With r2SCAN+rVV10//rev-vdW-DF2, we obtain for the reaction Ti(CH3)2Cp2* → Ti(CH3)Cp2* + CH3* on Si/Ti-terminated C54-TiSi2(131) (axes a < b < c) (remark: the same calculation in rev-vdW-DF2 missed its lab check; the barrier may be too low, as DFT didn't follow the whole path) an activation barrier relative to the adsorbed reactant of 0.33 eV and a transition-state energy referenced to the vapor-phase reactant of -1.67 eV. With r2SCAN+rVV10, we obtain for wurtzite Al0.75Sc0.25N co-doped with Si on 4.17% of cation sites and C on 4.17% of anion sites (stress-free, one quasi-random Al34Sc12Si2C2N46 cell, lowest unconstrained path found for polarization reversal in 48 formula units) (remark: not checked against measurements) a polarisation switching barrier of 86.7 meV per formula unit.